DFT results

Within HSE06, Nb4Ir5Sb5 [I-4, no. 82] is found to have a theoretical VBM–CBM gap of 1.30 eV.
SrZn2InSn [I4mm, no. 107] was studied in r²SCAN, where its plasma energy equals 4.64 eV, its Fermi velocity v_F (rms) equals 9.25 ×10⁵ m/s, its product of resistivity and mean free path equals 22.6 ×10⁻¹⁶ Ω m², its minimum plasma frequency equals 3.14 eV, its maximum Drude plasma frequency equals 5.23 eV and its ρ_0λ along the best axis equals 18.3 ×10⁻¹⁶ Ω m².
Ni-lizardite (Ni3Si2O5(OH)4) was studied in r2SCAN+U+rVV10, where its Curie temperature equals 11 K, its MFA critical temperature T_c equals 37 K, its Weiss temperature equals 37 K and its magnon bandwidth W equals 15 meV.
C8H9NO5S [P-1, no. 2] was studied in r2SCAN+rVV10, where its hydrostatic pressure coefficient of the energy gap equals -133 meV/GPa, its theoretical band gap volume deformation potential equals 1.89 eV, its theoretical a_V (lowest direct gap) equals 1.89 eV and its bulk modulus (K) equals 14.2 GPa.
Hf2Ni3P3 [Pnma, no. 62] was studied in r²SCAN (remark: metallic, and in good metals electrons carry most of the heat), where its K/μ equals 1.96, its v_l equals 5.79 km s⁻¹, its transverse acoustic velocity equals 3.19 km s⁻¹, its mean sound speed equals 3.56 km s⁻¹, its Debye temperature (Θ_D) equals 443 K and its minimum lattice thermal conductivity equals 1.2 W/(m K).
Within r²SCAN, Na4YSc3Se8 [R-3m, no. 166] is found to have an atomic volume of 23.6 Å³ per atom.
Within r²SCAN, KGeIO6 [P312, no. 149] is found to have a hydrostatic pressure coefficient of the energy gap of 57.0 meV/GPa, a theoretical band gap volume deformation potential of -2.72 eV, a theoretical a_V (lowest direct gap) of -2.78 eV and a bulk modulus (K) of 47.7 GPa.
Au2ZnGa [P4/mmm] was studied in r²SCAN, where its Au 5d electron count per atom (filled states) equals 9.7, its occupied Au 5d band center relative to the Fermi level equals -5.07 eV, its Zn 3d electron count per atom (filled states) equals 10, its occupied Zn 3d band center relative to the Fermi level equals -7.94 eV, its Ga 4s electron count per atom (filled states) equals 1.5 and its occupied Ga 4s band center relative to the Fermi level equals -6.09 eV.